Calculated properties

Calculations on quartz-type GaPO4 with PBE yield a volumetric mass density of 3.35 g/cm^3, a formation energy ΔEcp relative to the most competing phases of 12 meV atom⁻¹ and a cohesive energy (E_coh) of 5.19 eV per atom. Measurements on it find a density of 3.567 g/cm³ (trigonal).

With r2SCAN+rVV10, we obtain for Pt2PdI6 (P-1) a heat of formation of -0.16 eV per atom.

Calculations on NiTaB (Cmcm) with r2SCAN+rVV10 yield a heat of formation of -0.65 eV per atom.

Calculations on LaI2 (F-43m) with r2SCAN+rVV10 (remark: the magnetic order is undecided) yield a net magnetic moment μ of 0.14 μ_B/atom.

Calculations on Lu6Sr2O11 (C2/m) with r2SCAN yield a computed minimum direct energy gap of 4.08 eV.

With PBE, we obtain for BeIr2HoSi (I4mm) a volumetric mass density of 12.41 g/cm^3, a formation energy ΔEcp relative to the most competing phases of -22 meV atom⁻¹ and a total DOS at the Fermi energy of 0.43 per eV per atom.

Calculations on NaLiAl2Se4 (I-4) with a learned potential, harmonic, on a structure that the potential relaxed and DFT didn't yield a lowest zone-center optical phonon frequency (MLIP, imaginary shown as negative) of 69 cm-1, a highest zone-centre mode wavenumber from an ML force field neglecting LO/TO splitting of 387 cm-1, a MLIP-predicted frequency of the softest cell-doubling mode (negative for an unstable mode) of 29 cm-1, a frequency of the most unstable phonon mode with a machine-learned interatomic potential (negative, or 0 if all modes are stable) of 0 cm-1, an upper limit of the phonon spectrum predicted by an ML potential of 430 cm-1 and an average vibrational frequency calculated with a machine-learned force field of 206 cm-1.

Calculations on Al2FeCr (Fm-3m) with r2SCAN yield a volumetric mass density of 5.23 g/cm^3, a formation energy ΔEcp relative to the most competing phases of 49 meV atom⁻¹, a cohesive energy (E_coh) of 4.02 eV per atom and a total DOS at the Fermi energy of 0.44 per eV per atom.

With r2SCAN, we obtain for Al4Ni2MgSc (Amm2) a volumetric mass density of 3.91 g/cm^3, a cohesive energy (E_coh) of 4.21 eV per atom and a total DOS at the Fermi energy of 0.372 per eV per atom.

Calculations on Ga2FeSe4 (P-42m) with r2SCAN+rVV10 yield a cell volume per atom of 23.8 A^3/atom.

With G0W0 from r2SCAN, we obtain for Sn2Rb2O3 (I213) (gap: G0W0, wavelength: 450, thickness: 500) a computed G0W0 band gap to which the spectrum is shifted of 2.81 eV.

With r2SCAN, we obtain for ArSi3O6 (R-3m) a heat of formation of -2.69 eV per atom.